Simulation summary

band alignment (HSE06, as a correction to r2SCAN+rVV10) run on YBi2O4I (P4/mmm), (100) surface, against: water finished: HER driving force of conduction-band electrons at pH 7 from HSE06 = 0.87 eV, VBM offset below the O₂/H₂O redox level at pH 7 (HSE06) = 0.26 eV, limiting driving force for water splitting at pH 7 (HSE06) = 0.26 eV
band alignment (HSE06, as a correction to r2SCAN+rVV10) run on TlNdTe4 (P4/nbm), (001) surface, against: water finished: HER driving force of conduction-band electrons at pH 7 from HSE06 = 0.90 eV, VBM offset below the O₂/H₂O redox level at pH 7 (HSE06) = -1.54 eV, limiting driving force for water splitting at pH 7 (HSE06) = -1.54 eV